First-principles data

- CdGa4Sb4Se(010) surface in Pmn21, No. 31: r²SCAN+rVV10 valence band maximum below the vacuum level 4.48 eV